{"compound": "alpha-quartz silica", "space_group": "No. 154", "system": "Pt(Si), lowest-energy configuration for each charge state", "method": "HSEsol", "remark": "the spin is unsure; not checked against measurements", "transition level ε(+1/0) measured from the VBM [eV]": 1.34, "pressure coefficient of the (+1/0) transition level relative to the valence band maximum [meV/GPa]": 189, "linear pressure coefficient of E_CBM − ε(+1/0) [meV/GPa]": -85}
{"compound": "low-density a-InGaZnO4 model with ρ = 5.24 g·cm⁻³", "system": "O atom (neighbours Zn at 1.91 Å (which has 4 O), In at 2.06 Å (5 O), In at 2.10 Å (5 O); 2.82 Å from the defect) at interstitial H (charge -1; as H on metal; nearest metals Zn at 1.6 Å, In at 2.0 Å, Ga at 2.9 Å, Ga at 3.1 Å and In at 3.3 Å)", "method": "LAK on r2SCAN geometries", "remark": "such values missed their lab check; a learned potential made the glass; usually not the lowest form at this charge; the sign means little, as η is near 1", "nuclear quadrupole coupling constant C_Q of ¹⁷O [MHz]": 2.08, "quadrupole asymmetry parameter η": 0.96}